{"compound": "monoclinic Sc6CN2", "space_group": "#12", "method": "GGA-PBEsol", "remark": "without LO-TO splitting", "highest-frequency Γ mode without LO–TO splitting [1/cm]": 545}
{"compound": "tetragonal La2Zn5Al3", "space_group": "#115", "method": "PET-OMat-S (machine-learned potential)", "remark": "without LO-TO splitting", "highest-frequency Γ mode without LO–TO splitting [1/cm]": 322}